Computed values

1. α-cristobalite SiO2(101) with 4.9 Si-H per nm², etch step (*O)3SiH + HCl(g) → (*O)3SiCl + H2(g) (HCl replacing H), 1.63 nm² cell: r2SCAN+rVV10 vacuum-aligned highest occupied level of the product slab, free of gaseous products -8.23 eV, vacuum-aligned lowest unoccupied level of the product slab, free of gaseous products -0.90 eV, Δμ_⊥ per cell (outward positive, post-step minus pre-step surface, any gas product gone) -0.12 e Å
2. amorphous Al2O3 with 7.2 OH per nm², full inhibitor layer of (dimethylamino)dimethyl(octyl)silane (bound by SiMe2(nOct)(NMe2) + H* → SiC10H23* + C2H7N), 1.11 nm² cell, 2.7 molecules per nm²: r2SCAN+rVV10 (remark: one patch of a glass that a learned potential made; the slab has a lower form) top of the occupied states of the slab on the absolute (vacuum) energy scale -6.16 eV, vacuum-referenced conduction band minimum (CBM) of the slab -2.14 eV
3. Br-exchanged Si(100)-(2×1):H (one H per dimer atom) with 6.8 H per nm² converted to Br, 1.18 nm² cell: HSE06//r2SCAN+rVV10 (remark: r2SCAN+rVV10 missed its lab check on level shifts) energy of the slab's highest occupied electronic state, with the vacuum level at zero -6.23 eV, lowest unoccupied state of the slab, referenced to the vacuum level -4.54 eV
4. bare AlN (112̄0) surface, neutral Si atom on Al's site, 1.07 nm² cell: r2SCAN+rVV10 (remark: includes a rearrangement of the surface; its k-points omit Γ, so the gap may be too wide; the reference has a trapped carrier, so it depends on that one's depth) highest occupied level of the slab (with Si in the fourth atomic layer, relative to vacuum) -3.27 eV, lowest unoccupied level of the slab (with Si in the fourth atomic layer, relative to vacuum) -2.50 eV
5. initially bare m-HfO₂(1̄11) at an oxygen replacement density of 10.7 nm⁻², with 2 F taking the place of each O, 1.31 nm² cell: r2SCAN+rVV10 (remark: a rebuilt layer, which a real surface needn't reach) energy of the slab's highest occupied electronic state, with the vacuum level at zero -8.88 eV, lowest unoccupied state of the slab, referenced to the vacuum level -4.42 eV
6. amorphous Si₃N₄, surface groups: 4.3 NH₂/nm² + 4.3 NH/nm², full inhibitor layer of acetylacetone (enol) (bound by Hacac + NH2* → C5H7O2* + NH3), 1.16 nm² cell, 3.4 molecules per nm²: r2SCAN+rVV10 (remark: one patch of a glass that a learned potential made; the slab has a lower form; this layer may not form) top of the occupied states of the slab on the absolute (vacuum) energy scale -5.10 eV, vacuum-referenced conduction band minimum (CBM) of the slab -2.31 eV
7. fluorine-passivated Si₀.₅Ge₀.₅(100)-2×1 surface with a single F bonded to every dimer atom, etch step (*Si)SiF3 + HF(g) → *SiH + SiF4(g) (HF breaking the last Si-Si back bond; once the site has reacted with 2 F2), at the Si that starts bonded to F at 1.56, F at 1.58, F at 1.59 and Si at 2.34 Å, whose 2.34 Å bond breaks, 1.22 nm² cell: r2SCAN+rVV10 (remark: its k-points omit Γ, so the gap may be too wide; may include the relief of strain in an etched pit; one random arrangement of the alloy; other bonds change too) vacuum-aligned highest occupied level of the product slab, free of gaseous products -7.09 eV, vacuum-aligned lowest unoccupied level of the product slab, free of gaseous products -5.45 eV
8. OH-covered a-InGaZnO₄ with 6.9 OH sites per nm², reaction O-H* + BCl3 → O-BCl2* + HCl (first ligand exchange), 1.16 nm² cell: r2SCAN+rVV10 (remark: one patch of a glass that a learned potential made) pre-reaction HOMO level of the slab relative to E_vac -5.86 eV, slab LUMO energy relative to vacuum before the reaction step -3.99 eV